Simulation summary

Formula & Symmetry & Case & Method & Remark & top zone-centre optical mode [cm-1] \\
\hline
HfIn$_2$Ga & I-4m2, #119 & on the lattice of HfIn2Al & hybrid DFT (HSE06) & without LO-TO splitting & 177 \\